First-principles data

rVV10 predicts that Hf2TiSe4Te2 (C2/m) has a near-Fermi-level density of states (DOS, window half-width ≈ 0.2 eV) of 0.297 states/eV per atom, a polycrystalline shear modulus in the Voigt-Reuss-Hill approximation of 19.20 GPa, an E_Hill of 47.79 GPa and a Poisson's ratio ν_H in the Hill approximation of 0.244. HSE06 predicts that the (11-20) surface of Ta3WC3 (R3m) (6.1 Å film) has a near-Fermi-level density of states (DOS, window half-width ≈ 0.2 eV) of 0.468 states/eV per atom. r2SCAN-L predicts that TiV2N (P4/nmm) has a near-Fermi-level density of states (DOS, window half-width ≈ 0.2 eV) of 0.786 states/eV per atom. PBEsol predicts that the WMo2Ge6 (010) surface (Fmmm) (8.2 Å film) has a near-Fermi-level density of states (DOS, window half-width ≈ 0.2 eV) of 0.708 states/eV per atom. HSE06 predicts that the Hf2ZrN2 (11-20) surface (R3m) (9.6 Å film) has a near-Fermi-level density of states (DOS, window half-width ≈ 0.2 eV) of 0.398 states/eV per atom. r2SCAN predicts that the PdGaAl (100) surface (I4mm) (5.0 Å film) has a near-Fermi-level density of states (DOS, window half-width ≈ 0.2 eV) of 0.358 states/eV per atom. SG4 gives the (100) surface of TiNi2Al5 (I4/mmm) (9.8 Å film) a near-Fermi-level density of states (DOS, window half-width ≈ 0.2 eV) of 0.480 states/eV per atom. HISS predicts that the Ba2MgSn6 (10-10) surface (P-3m1) (6.0 Å film) (remark: doubtful) has a near-Fermi-level density of states (DOS, window half-width ≈ 0.2 eV) of 0.353 states/eV per atom. PBEsol predicts that the V2Pt3 (110) surface (I4/mmm) (7.6 Å film) has a near-Fermi-level density of states (DOS, window half-width ≈ 0.2 eV) of 1.205 states/eV per atom. r2SCAN predicts that the Ba4TeI4 (010) surface (C2/m) (7.3 Å film) has a near-Fermi-level density of states (DOS, window half-width ≈ 0.2 eV) of 0.842 states/eV per atom. r2SCAN gives a film with its surfaces parallel to the (110) planes of Sc3Pd2Zn (about 9 Å thick, with Ni for the outermost Pd) a near-Fermi-level density of states (DOS, window half-width ≈ 0.2 eV) of 0.725 states/eV per atom. PBEsol predicts that the (010) surface of Nb2VSe4 (C2/m) (3.4 Å film) (remark: not the ground state) has a near-Fermi-level density of states (DOS, window half-width ≈ 0.2 eV) of 0.742 states/eV per atom, a spin polarization near the Fermi level of 48.15 % and a largest on-site spin moment of 2.096 Bohr magnetons. optB88-vdW predicts that a film with its surfaces parallel to the (11-20) planes of HfTiNi2 (about 8 Å thick (on the ordered crystal's own axes), with Pt for the outermost Ni) has a near-Fermi-level density of states (DOS, window half-width ≈ 0.2 eV) of 0.913 states/eV per atom. r2SCAN+rVV10 gives CoGa2 (I4/mmm) a near-Fermi-level density of states (DOS, window half-width ≈ 0.2 eV) of 0.523 states/eV per atom. LDA predicts that TiNi4 (I4/m) has a near-Fermi-level density of states (DOS, window half-width ≈ 0.2 eV) of 1.270 states/eV per atom. HSE06+D3(BJ) predicts that a nanosheet of Ti3Se2 (I4/mmm) (2 layers) has a near-Fermi-level density of states (DOS, window half-width ≈ 0.2 eV) of 0.285 states/eV per atom.